First-principles data

HSE06 on r2SCAN geometries predicts that a Ga atom (bonded to 4 O; 3.26 Å from the defect) at interstitial H (charge +1; as a hydroxyl; nearest metals Ga at 2.4 Å, Ga at 2.5 Å, Ga at 2.8 Å, Ga at 3.3 Å and Ga at 3.3 Å) in amorphous Ga2O3 (remark: such values missed their lab check; a learned potential made the glass; includes a lasting rearrangement of the glass) has a ⁷¹Ga quadrupolar coupling constant C_Q of -20.5 MHz.

RPBE//rev-vdW-DF2 predicts that the ZnCl2/Cu(111) adsorption system (remark: the same calculation in rev-vdW-DF2 missed its lab check on binding energies; some starts fell apart, so it may be short-lived) has a Gibbs adsorption energy within the harmonic approximation at 200 °C and 10 Pa of 0.87 eV, a Gibbs adsorption energy within the harmonic approximation at 300 °C and 10 Pa of 1.09 eV and a Gibbs adsorption energy within the harmonic approximation at 400 °C and 10 Pa of 1.31 eV.

RPBE//rev-vdW-DF2 predicts that the dissociation of adsorbed CHNHC into adsorbed CHNC and H on Ir(111) (remark: not checked against measurements) has a surface reaction energy ΔE, each adsorbate in its own cell of 0.24 eV.

optB88-vdW//rev-vdW-DF2 predicts that the reaction IrCp(CO)2* → Ir(CO)2* + (Cp)* on Al/Ir-terminated IrAl(110) (remark: the same calculation in rev-vdW-DF2 missed its lab check; DFT didn't follow the whole path) has a forward barrier Ea,fwd, referenced to the adsorbed reactant of 0.45 eV and a transition-state energy relative to the gas-phase reactant of -2.31 eV.

transition-state theory on optB88-vdW//r2SCAN+rVV10 gives methoxo(methyl)bis(methylcyclopentadienyl)hafnium adsorbed on a full inhibitor layer of acetic acid (bound by AcOH → C2H3O2* + ½ H2; 7.4 per nm²) on bare W(110) (1.48 nm² cell, gas at 10 Pa) (remark: not checked against measurements; its electronic state is in doubt; with estimated vibrations) a log10 of the equilibrium fractional coverage by the intact molecule at 250 °C, ignoring reactions of -8.0.

scalar-relativistic r2SCAN predicts that an isolated pair of neutral O and K atoms (lowest electronic state found, classical scattering by the repulsive part of the potential, K striking O at rest, by laboratory energy) (remark: not checked against measurements) has an elastic stopping cross section at 344 eV of 293 eV Å², an elastic stopping cross section at 1033 eV of 520 eV Å², an elastic stopping cross section at 3444 eV of 775 eV Å² and an elastic stopping cross section at 10331 eV of 921 eV Å².

B2GP-PLYP-D3(BJ)//ωB97X-D3(BJ) gives the gas-phase dissociative electron attachment e⁻ + CrO2HEt → Cr(O)HEt⁻ + O (remark: not checked against measurements; the double hybrid and the other functionals disagree) a thermodynamic energy threshold E_thr at 0 K of 5.22 eV.

r2SCAN meta-GGA gives the germanium-nitrogen pair (Ge_Y–N_O) in cubic Y2O3 (Ia-3, cubic) (charge +4, C1 symmetry, further mode above the host's phonon bands: the highest of 2, largest on an O with 1 Ge, 3 Y and 1 O as neighbours) an ω_harm of 763 cm⁻¹.

r2SCAN meta-GGA predicts that N on O's site in amorphous In-Ga-Zn oxide (In:Ga:Zn = 3:2:1) (at an O site originally bonded to Ga at 1.97 Å, In at 2.12 Å, In at 2.19 Å, In at 2.22 Å) (remark: a learned potential made the glass; not checked against measurements, and a related check on crystals missed; a single hole may be bound too weakly; one site in one model) has an effective correlation energy U of 0.90 eV.

harmonic transition-state theory on rev-vdW-DF2 predicts that CH2C(O)CHC(CH2)O* + O* → CH2C(O)CHC(CH)O* + OH* on Ru(0001) (remark: this method missed its lab check on barriers) has a log10 of the forward rate constant in site⁻¹ s⁻¹ at 200 °C and unit coverages of -6.3, a log10 of the forward rate constant in site⁻¹ s⁻¹ at 300 °C and unit coverages of -2.9, a log10 of the forward rate constant in site⁻¹ s⁻¹ at 400 °C and unit coverages of -0.4 and a 300 °C reverse rate constant per site at unit coverages, log10(k/s⁻¹) of 6.1.

DFT-LDA predicts that HfO2 + 18.8 at.% Y (cation basis), orthorhombic Pbca, antipolar, with 4.69% of O sites empty to balance the dopant charge (0 GPa, Hf26Y6O61 quasirandom supercell, single configuration) (remark: a more distorted form of the stress-free antipolar phase is lower) has a shortest pseudocubic lattice parameter of 5.026 Å, a bpc (apc ≤ bpc ≤ cpc) of 5.072 Å and a long-axis lattice parameter of the pseudocubic cell of 5.192 Å.

LAK on r2SCAN geometries predicts that a Ga atom (bonded to 4 O; 3.65 Å from the defect) at an O vacancy holding one H (charge -1; as H on metal; the missing O was bonded to 1 In and 2 Ga; nearest metals Ga at 1.7 Å, In at 1.8 Å, Ga at 2.3 Å, Ga at 3.2 Å and Ga at 3.3 Å) in amorphous phase of In-Ga-Zn-O with 1:4:1 cation stoichiometry (remark: such values missed their lab check; a learned potential made the glass; metals trap two of the electrons, and in HSE06 such forms are almost never as stable as charge +1) has a ⁷¹Ga quadrupolar coupling constant C_Q of 21.5 MHz.

scalar-relativistic LDA gives a single gas-phase pair of neutral F and Sr atoms (most stable electronic state found, E = 0 for the dissociated atoms) (remark: not checked against measurements) an interatomic potential energy U(r) at r = 1.6 Å of -3.474 eV and an interatomic potential energy U(r) at r = 1.8 Å of -5.890 eV.

DFT (PBEsol) predicts that As substituting for Si at the coincidence interface of B20 CoSi(001) with Ta-terminated WC-type TaN(0001) (one solute atom per 1.54 nm², matched at 8:21 surface cells, rotated by 0°, TaN strained by -0.5% and -1.5%) (remark: the same calculation in r2SCAN missed its lab check; an idealized interface, with no sites tried inside the TaN; the interface was relaxed in a higher electronic state; the conductor would break within itself first) has a free-surface minus interface segregation energy per solute atom (Rice-Wang, negative = embrittling), with the solute on the CoSi fracture surface of -0.96 eV.

HSE06 + Boltzmann transport with a constant relaxation time gives NbPtGe (Pnma) (r2SCAN structure, axes b < a < c) (remark: the same calculation in r2SCAN missed its lab check on Hall coefficients for a constant mean free path) an ordinary RH at 295 K (H ∥ a, low-field limit, negative if electron-like) of -4.80 ×10⁻¹⁰ m³/C, an ordinary RH at 295 K (H ∥ b, low-field limit, negative if electron-like) of -7.78 ×10⁻¹⁰ m³/C, an ordinary Hall resistivity per unit field ρH/B at 295 K for weak B along c (negative for electron-like conduction) of -1.77 ×10⁻¹⁰ m³/C and a directionally averaged low-field Hall coefficient R0 at T = 295 K of -4.78 ×10⁻¹⁰ m³/C.

ωB97M-V/SMD//B3LYP-D4 gives the aqueous-phase F⁻ attack that cleaves the Si–N bond of the SiN_x model cluster Si(OH)3-NHSiF3 (associative pathway, 3 additional explicit waters, etchant concentration 1 mol/L) (remark: this method missed its lab check; the change with temperature is unreliable; ωB97M-V's Si-N barriers are far below those from measured etch rates) a largest free energy barrier at 80 °C measured from the reactants or any preceding minimum of 80.3 kJ/mol and a log10(k_Eyring/s⁻¹) per bond at 80 °C with 1 mol/L etchant of 1.0.